First-principles data

* rhombohedral Hg₂Zn₃S₅ in R3m, No. 160: HSE06 mean atomic volume 22.3 Å³/atom
* orthorhombic Nb₂Co₃Al in Cmmm, No. 65: PET-OMat-S (machine-learned potential) E_f -0.22 eV atom⁻¹